Calculated properties

| Crystal | Symmetry | System | Method | Remark | Lattice thermal conductivity at 300 K (free paths limited by boundaries to 20 nm) [W/(m K)] | Lattice thermal conductivity at 300 K (free paths limited by boundaries to 100 nm) [W/(m K)] | Lattice thermal conductivity at 300 K (free paths limited by boundaries to 1000 nm) [W/(m K)] |
|---|---|---|---|---|---|---|---|
| ZnInGaO4 | R3m, #160 | lithium dopant on a gallium site, ordered structure, charge state -2, phonon-carrier scattering neglected, defect concentration 1×10²⁰ cm⁻³, directionally averaged | r²SCAN + T-matrix and Boltzmann transport | this method missed its lab check on dopants that give free carriers; the defect's scattering is probably a little low; the real, disordered material conducts heat much less well | 5.07 | 8.76 | 14.6 |